First-principles data

Within (RPA+rSE)@PBEsol//r2SCAN+rVV10, the reaction HF(g) → HF(surface, split or whole) on HF-covered AlN(101̄0) (2.2 HF/nm², initially bare) (0.93 nm² surface cell) (remark: not checked against measurements) is found to have an integral reaction energy at this coverage, averaged from zero coverage of -3.78 eV.
Within r2SCAN+rVV10, the reaction 1/2 S2(g) → S(surface) on Mo(110) surface carrying 4.8 adsorbed sulfur atoms per nm², with no termination before adsorption (0.84 nm² surface cell) (remark: this method missed its lab check) is found to have an integral reaction energy at this coverage, averaged from zero coverage of -3.99 eV and an incremental reaction energy, averaged from 3.6 per nm² up to this coverage of -3.59 eV.